Compound, Symmetry, System, Method, Remark, Result, experimental value
orthorhombic Ir₃Co(100) surface, #44, 4.0 Å film, BEEF-vdW, -, workfunction 5.09 eV, -
orthorhombic AuAg₂, #71, "Cu on the Au site, 1 in 9", HSE06, -, average DOS within approximately ±0.4 eV of the Fermi level 0.250 states/eV per atom, -
Ba5Ga2Al3Sn, P-6m2, -, PBEsol, -, average DOS within approximately ±0.4 eV of the Fermi level 0.462 states/eV per atom; shear modulus (VRH average) 23.19 GPa; Hill-averaged Young's modulus 56.92 GPa; elastic stiffness constant C11 68.47 GPa; elastic stiffness constant C12 16.10 GPa; elastic stiffness constant C13 18.66 GPa, -
monoclinic SnGeSeTe(010) surface, #9, 8.4 Å film, HISS, -, ionization energy 5.08 eV, -
orthorhombic Mg₅Au₆Ga(001) surface, #71, 13.9 Å film, MVS, -, average DOS within approximately ±0.2 eV of the Fermi level 0.253 states/eV per atom, -
tetragonal zinc monoselenide (ZnSe), #136, -, vdW-DF-cx, -, ΔHf -0.56 eV per atom, "ZnSe (α, F-43m): formation enthalpy = -170.5 kJ/mol (298.15 K, third-law evaluation, transpiration vapour pressure)"
Si3CGe2, C2221, "B substituting for C, 1 in 4", r²SCAN+rVV10, -, ΔE_sub 0.06 eV, -
antiperovskite Cr₃PtN, -, "B on the N site, 1 in 8", PBEsol, "doubtful: the cells may be in different spin or electronic states, so their differences needn't come from the stated change", cell spin magnetic moment 0.204 Bohr magnetons, -
tetragonal V₅Mo₄Rh(101) surface, #123, 11.9 Å film, HSE12s, -, average DOS within approximately ±0.2 eV of the Fermi level 0.676 states/eV per atom, -
cubic Ta₂NbRu(110) surface, #225, 13.5 Å film, r²SCAN+SOC, -, calculated bandgap 0.00 eV, -
orthorhombic Ba₂AuCu(010) surface, #38, 9.1 Å film, BLYP, doubtful: it includes the strain energy of another functional's geometry, specific surface energy 0.63 J/m^2, -
monoclinic ZrPtSSe₃, #6, "two-dimensional (2D) nanosheet, 2 layers", r²SCAN+D3(BJ)-ATM, doubtful, CBM effective mass 0.42 m₀, -
CdAlSbS, R3m, "(11-20) surface, 10.6 Å film", PET-OMat-S (machine-learned potential), -, specific surface energy 0.36 J/m^2, -
orthorhombic WRuCuNi, #47, -, HSE06, -, polycrystalline shear wave velocity 2.602 km/s; θD from elastic constants 372.5 K, -
trigonal Y₆PdBi₂, #157, "neutral Bi self-interstitial, 27-atom cell, from the pure elements", r2SCAN, doubtful: a label or description may not fit the structure that was computed, defect formation energy -0.14 eV, -
cubic NbIrNi₄, #216, "neutral vacancy on the Nb sublattice, 24-atom cell", r²SCAN+rVV10, -, average DOS within approximately ±0.4 eV of the Fermi level 1.097 states/eV per atom; spin polarisation in the vicinity of the Fermi level -39.19 %; cell spin magnetic moment 8.066 Bohr magnetons; largest on-site spin moment 0.524 Bohr magnetons, -